Simulation summary

[r2SCAN+rVV10] CO over W(110) half covered by a (2×1) O adlayer in threefold hollows, molecular adsorption, coverage 0.88 nm⁻²: shortest bond length between an C atom of the adsorbate and an W atom of the surface = 2.01 Å, largest Δr(C–O) upon adsorption = 0.032 Å